{"compound": "gas-phase reaction TaF3Cl2 → TaF3Cl + Cl", "method": "ωB97M-V//PBE0-D3(BJ)", "BDE at 298 K [kJ/mol]": 398.7, "Gibbs free energy of reaction at 298 K and 1 bar [kJ/mol]": 355, "Gibbs free energy of reaction at 500 K and 1 bar [kJ/mol]": 324, "Gibbs free energy of reaction at 700 K and 1 bar [kJ/mol]": 293}
{"compound": "pristine RuAl (110) facet", "system": "N atom (in C6H18N3Sn; bonded to 2 C and Sn, and to Al of the surface) of reacted Sn(NMe2)4 (split into C6H18N3Sn (on Al and Ru) and C2H6N (on Al and Ru)), adsorbate coverage of 1.00 per nm²", "method": "RPBE ΔSCF on r²SCAN+rVV10 geometries", "remark": "its lab check passed, but had no case like this; other products may be lower", "N 1s core-level binding energy (CLBE, Fermi-level reference, aligned to one measured peak) [eV]": 398.01}
{"compound": "adsorbate-free W (110) facet", "system": "surface W atom (bonded to 10 W, and to 2 C and Ru of the adsorbate; level with the adsorbate-free surface's top heavy atom) beside reacted tricarbonyl(2,3-dimethylbutadiene)ruthenium (split into C8H10O2Ru (on W) and CO (on W)), adsorbate coverage of 0.88 per nm²", "method": "r²SCAN+rVV10", "remark": "other products may be lower", "shortest W–W bond [Å]": 2.63, "longest W–W bond [Å]": 3.30, "distance from W to the nearest C atom of the adsorbate [Å]": 2.19, "longest W–C bond length to the adsorbate [Å]": 2.29, "distance from surface W to the bonded Ru atom of the adsorbate [Å]": 2.53}
{"compound": "SiOCH model surface of methylated a-SiO2 (2.8 Si-CH3/nm², 1.4 OH/nm²)", "system": "BCl3 adsorbed, slab cell with a surface area of 1.45 nm²", "method": "transition-state theory on optB88-vdW//r²SCAN+rVV10", "remark": "not checked against measurements; one patch of a glass that a learned potential made; the slab may have a lower form", "log10(k_des/s⁻¹) for molecular desorption at 150 °C": 12.8}
{"compound": "GaF3(01-12) with a single GaF3 unit added", "system": "reaction GaCl* + F* + SiCl4(g) → GaCl2* + SiFCl3(g) at the added Ga atom (originally bonded to 6 F), A = 2.01 nm² per surface cell", "method": "r²SCAN+rVV10", "remark": "not checked against measurements", "ligand uptake energy (negative = exothermic) [eV]": -0.68}
{"compound": "CH2CHCH2 adsorbed on the Ir(111) surface", "method": "optB88-vdW//rev-vdW-DF2", "remark": "the same calculation in rev-vdW-DF2 missed its lab check", "ΔE_f [CH4(g)/H2(g) reference] [eV]": 1.64}
{"compound": "wurtzite ZnO", "space_group": "P63mc", "system": "Ni on Zn's site, charge +1, spin 3/2, about C3v symmetry, nucleus: Zn with 4 O at 1.96 to 2.03 Å, 3.22 Å from the atom with the most spin, mean of 3 alike", "method": "DD-PBE0 on HSE06 geometries", "⁶⁷Zn quadrupolar coupling constant C_Q [MHz]": 10.5, "net unpaired spin inside the atomic Voronoi polyhedron [electrons]": 0.003}
{"compound": "Al3Sc", "space_group": "Pm-3m", "system": "In on Sc's site", "method": "r²SCAN", "In Bader charge [e]": -0.43, "local magnetic moment on In [Bohr magnetons]": 0.0, "V_rel [Å^3]": 8.6, "closest In-Al contact [Å]": 2.90}